RPBE//r²SCAN+rVV10 predicts that the reaction Ti(NMe2)4 → Ti(NMe2)3* + NMe2* (Ti(NMe2)4 = tetrakis(dimethylamido)titanium) on bare Ru(0001) (1.01 nm² cell) (remark: r2SCAN+rVV10 missed its lab check on barriers; crowded by its periodic images) has a ΔE‡ (from the adsorbed state) of 0.70 eV.

ωB97M-V//ωB97X-D3(BJ) predicts that the gas-phase dissociation InF3(NHMe2) → InF2(NHMe2) + F (remark: not checked against measurements) has a bond dissociation energy D_0 of 4.84 eV.